First-principles data

optB88-vdW//rev-vdW-DF2 gives the splitting of surface-bound HF into fluorine and hydrogen adatoms on the (110) face of molybdenum precovered with 11.6 carbon atoms per square nanometer (periodic surface cell of 1.12 square nanometres) (remark: the same calculation in rev-vdW-DF2 missed its lab check on clean surfaces' barriers; the surface itself rearranges; the layer rearranges into a lower form than its reference; the layer has a lower arrangement that the search missed; counts from the reactant's rearranged layer; the search may have missed a lower arrangement of the layer; may include a further rebuilding of the surface) an Ea of the reverse step, with the products adsorbed apart as the reference of 2.23 eV.
RPBE//rev-vdW-DF2 gives the dissociation of adsorbed HCOOH into adsorbed CHOH and O on CO-precovered Ru(0001) (5.9 CO per nm²) (periodic surface cell of 1.02 square nanometres) (remark: an adsorbed state may be short-lived) an Ea of the reverse step, with the products adsorbed apart as the reference of 1.15 eV.